{"formula": "fragmentation pathway [ZrClBr2]⁺ → ZrBr2 + [Cl]⁺ (gas phase)", "xc": "ωB97M-V//ωB97X-D3(BJ)", "remark": "not checked against measurements", "fragmentation energy at 0 K [eV]": 10.43}
{"formula": "gas-phase dissociation InMe2(CH2tBu)⁻ → InMe2 + CH2tBu⁻", "xc": "ωB97M-V//ωB97X-D3(BJ)", "remark": "not checked against measurements", "fragmentation energy at 0 K [eV]": 2.81}
{"formula": "the gas-phase dissociation Ir(thd)(CO)2⁺ → Ir(CO)2 + thd⁺ (rearranged)", "case": "thd: 2,2,6,6-tetramethyl-3,5-heptanedionato", "xc": "ωB97M-V//ωB97X-D3(BJ)", "remark": "not checked against measurements", "fragmentation energy at 0 K [eV]": 2.73}
{"formula": "PI⁺ → P⁺ + I in the gas phase", "xc": "ωB97M-V//ωB97X-D3(BJ)", "remark": "not checked against measurements", "fragmentation energy at 0 K [eV]": 3.81}
{"formula": "the gas-phase dissociation TiCl3I⁺ → TiCl3⁺ + I", "xc": "ωB97M-V//ωB97X-D3(BJ)", "remark": "not checked against measurements", "fragmentation energy at 0 K [eV]": 1.53}
{"formula": "gas-phase dissociation Ta(NtBu)(NEt2)⁺ (rearranged) → Ta(NtBu)⁺ + NEt2", "xc": "ωB97M-V//ωB97X-D3(BJ)", "remark": "not checked against measurements; a ground state's spin is unsure; spin-contaminated", "fragmentation energy at 0 K [eV]": 4.73}
{"formula": "gas-phase reaction Si3H8⁻ → Si2H5 + SiH3⁻", "xc": "ωB97M-V//ωB97X-D3(BJ)", "remark": "not checked against measurements; the ion is at best metastable", "fragmentation energy at 0 K [eV]": 1.64}
{"formula": "gas-phase dissociation SiMe(OH)2⁺ → SiMe(OH)⁺ + OH", "xc": "ωB97M-V//ωB97X-D3(BJ)", "remark": "not checked against measurements", "fragmentation energy at 0 K [eV]": 5.75}
{"formula": "gas-phase dissociation MgH(OH)⁺ (rearranged) → MgH + OH⁺", "xc": "ωB97M-V//ωB97X-D3(BJ)", "remark": "not checked against measurements", "fragmentation energy at 0 K [eV]": 10.43}
{"formula": "the gas-phase dissociation ZrCl2(OH)2⁺ → ZrCl(OH)2 + Cl⁺", "xc": "ωB97M-V//ωB97X-D3(BJ)", "remark": "not checked against measurements", "fragmentation energy at 0 K [eV]": 7.51}
{"formula": "the gas-phase dissociation POBr2⁻ → POBr + Br⁻", "xc": "ωB97M-V//ωB97X-D3(BJ)", "remark": "not checked against measurements", "fragmentation energy at 0 K [eV]": 1.53}
{"formula": "the gas-phase dissociation ZnEt(OMe)⁻ → ZnEt⁻ + OCH3", "xc": "ωB97M-V//ωB97X-D3(BJ)", "remark": "not checked against measurements; the ion is at best metastable", "fragmentation energy at 0 K [eV]": 2.70}
{"formula": "OH⁺ formation by elimination of neutral TiCl(OH) from gas-phase TiCl(OH)2⁺", "xc": "ωB97M-V//ωB97X-D3(BJ)", "remark": "not checked against measurements", "fragmentation energy at 0 K [eV]": 9.87}
{"formula": "gas-phase dissociation C2F5CN⁺ (much stretched) → CF3CFCN + F⁺", "case": "parent molecule: pentafluoropropionitrile", "xc": "ωB97M-V//ωB97X-D3(BJ)", "remark": "not checked against measurements; DFT may falsely share the charge between the ion's pieces", "fragmentation energy at 0 K [eV]": 9.70}
{"formula": "gas-phase dissociation HMe-amd⁺ → CH3NHCNCH3⁺ + CH3", "case": "parent molecule: N,N'-dimethylacetamidine", "xc": "ωB97M-V//ωB97X-D3(BJ)", "remark": "not checked against measurements", "fragmentation energy at 0 K [eV]": 1.63}
{"formula": "loss of Cl⁻ from gaseous WCl4Br⁻ to give WCl3Br", "xc": "ωB97M-V//ωB97X-D3(BJ)", "remark": "not checked against measurements", "fragmentation energy at 0 K [eV]": 2.67}
{"formula": "the gas-phase dissociation Pt(C2H4)(CO)3⁺ → Pt(CO)3⁺ + C2H4", "xc": "ωB97M-V//ωB97X-D3(BJ)", "remark": "not checked against measurements", "fragmentation energy at 0 K [eV]": 1.03}
{"formula": "gas-phase dissociation PhSH⁺ → C6H5S (SMILES [S]c1ccccc1) + H⁺", "case": "parent molecule: benzenethiol", "xc": "ωB97M-V//ωB97X-D3(BJ)", "remark": "not checked against measurements", "fragmentation energy at 0 K [eV]": 8.64}
{"formula": "gas-phase dissociation Mo(NtBu)Br⁻ → Mo(NtBu) + Br⁻", "xc": "ωB97M-V//ωB97X-D3(BJ)", "remark": "not checked against measurements; a ground state's spin is unsure", "fragmentation energy at 0 K [eV]": 2.50}
{"formula": "the gas-phase dissociation TaCl3I⁻ → TaCl2I⁻ + Cl", "xc": "ωB97M-V//ωB97X-D3(BJ)", "remark": "not checked against measurements", "fragmentation energy at 0 K [eV]": 4.93}
{"formula": "CO elimination from gaseous Rh(SiH3)(CO)4⁺ yielding Rh(SiH3)(CO)3⁺", "xc": "ωB97M-V//ωB97X-D3(BJ)", "remark": "not checked against measurements; far from the other functionals", "fragmentation energy at 0 K [eV]": 0.91}
{"formula": "gas-phase dissociation Au(PMe3)⁺ → Au + PMe3⁺", "xc": "ωB97M-V//ωB97X-D3(BJ)", "remark": "not checked against measurements", "fragmentation energy at 0 K [eV]": 3.49}
{"formula": "gas-phase dissociation EtNH2⁺ → C2H5⁺ + NH2", "case": "parent molecule: ethylamine", "xc": "ωB97M-V//ωB97X-D3(BJ)", "remark": "not checked against measurements", "fragmentation energy at 0 K [eV]": 2.87}
{"formula": "gas-phase dissociation As(iPr)Cl2⁻ → AsCl2 + iPr⁻", "xc": "ωB97M-V//ωB97X-D3(BJ)", "remark": "not checked against measurements", "fragmentation energy at 0 K [eV]": 4.20}